Within rev-vdW-DF2, an ordered monolayer of the phosphonic acid C12H24F3O3P (R-PO(OH)2 → RPO3H* + H*, R = 12,12,12-trifluorododecyl, H* on a surface anion) on clean alpha-Al2O3 (0001) (surface density 3.83 molecules per nm², 3 in each cell) (remark: not checked against measurements; includes a rearrangement of the surface) is found to have a SAM formation energy per molecule vs the unfunctionalized surface and gas-phase precursor (negative if exothermic) of -4.40 eV and a reaction energy per unit area relative to the uncoated surface and gas-phase molecules (negative = favorable) of -16.9 eV/nm².
wurtzite Al0.67Sc0.33N with Zn on 2.08% of the cation sites and O on 2.08% of the anion sites (fully relaxed, single Al31Sc16ZnN47O SQS) was studied in r²SCAN, where its longitudinal wave velocity along the c axis at constant electric displacement equals 8.68 km s⁻¹.
the aqueous cleavage of the Si-O bond of Si(OH)3-OSi(OH)3 (a cluster model of SiO2) by HF with H3O⁺ (3 further explicit waters, etchant at 1 mol/L, its parts already together, associative path) was studied in PBE0-D3(BJ)/SMD//B3LYP-D4 (remark: this method missed its lab check), where its free energy of activation ΔG_act (25 °C, max. rise from reactants or any prior minimum) equals 58.3 kJ/mol and its log10 of the reaction rate per bond in 1/s from the Eyring equation at 25 °C with the preassociated etchant complex at 1 M equals 2.6.
Within rev-vdW-DF2, the dissociation step *CH3C(C)C(CC)CHCHCC → *CCCHCHCCC + *CH3CC on the (0001) facet of Ru (remark: not checked against measurements) is found to have a ΔE of reaction with adsorbates at infinite separation of 0.01 eV.
the fourth intermediate in the aqueous cleavage of the Si-O bond of Si(OSiH3)F2-OSiH3 (a cluster model of SiO2) by water (helped by NH4⁺) (3 further explicit waters, etchant at 1 mol/L, associative path; at this point: adduct) was studied in ωB97M-V/SMD//B3LYP-D4, where its Si-O Wiberg bond order (bond to the leaving group) equals 0.37, its intrinsic atomic orbital partial charge on the central silicon atom equals 1.98 e and its IAO atomic charge on the departing O atom equals -0.85 e.
Within r²SCAN on r²SCAN+rVV10 geometries, the reaction C=C + HF → C(F)-CH of one molecule with one C=C bond in a-C:H with a hydrogen content of 36 at.% (simulation cell C96H54) (at one 1.35 Å bond picked as typical, with the attacked C bonded to 3 C, and the double bond's other C to 1 H and 2 C at angles of 120° and 124° to the bond) (remark: the same calculation in r2SCAN+rVV10 missed its lab check on reaction energies; the glass is a bond-switching model) is found to have an energy change on reaction, starting from the free gas and the gas-free glass (negative when favoured) of 0.04 eV.
Within rev-vdW-DF2, the reaction SiCl4* → SiCl3* + Cl* on Si-terminated HfSi(210) (axes b < c < a) (remark: this method missed its lab check; the saddle is mainly another motion than the bond's breaking) is found to have an activation energy from the adsorbed reactant of 0.23 eV and a transition-state energy referenced to the vapour-phase reactant of -0.41 eV.
Within RPBE ΔSCF on r²SCAN+rVV10 geometries, a C atom (in C5MoO5; bonded to O and Mo; C-O 1.13 Å, C-Mo 2.08 Å) of reacted Mo(CO)6 (split into C5MoO5 (on Ir and O) and CO (on Ir)) on 0.25 ML O(fcc)/Ir(111)-(2×2) (coverage 0.98 × 10¹⁴ cm⁻²) (remark: its lab check passed, but had no case like this; other products may be lower) is found to have a C 1s binding energy (referenced to the Fermi level, calibrated to one measured line) of 285.71 eV.